We ran r2SCAN+rVV10 on a shorted capacitor of wurtzite Al0.67Sc0.33N (0001) between Ti-ended TiN(111) electrodes (8 cation planes thick, ordered alloy with zigzag chains of the rarer cation, rock-salt TiN strained to fit the film, abrupt single-domain model, polarized from bottom to top, with one added N atom in the layer of cation plane 6 from the bottom, one per 55 Å², neutral cell, planes counted from the interface that the polarization points away from) (remark: not checked against measurements; the electrode is strained by up to 5.6%) and found that its energy shift of the bands in cation layer 7 upon defect formation (EF set to zero) is 0.25 eV and its energy shift of the bands in cation layer 8 upon defect formation (EF set to zero) is 0.16 eV.